Simulation summary

PET-OMat-S (machine-learned potential) run on Hf₃Zr (space group Pmm2) (remark: without LO-TO splitting) finished: highest zone-center phonon frequency = 142 cm⁻¹
non-SCC DFTB+LJ (tight binding) run on h-boron nitride (space group P6₃/mmc), [11̄00] axis strained uniaxially by +1.6% (remark: doubtful) finished: hole mass (harmonic mean over directions) = 0.976 m_e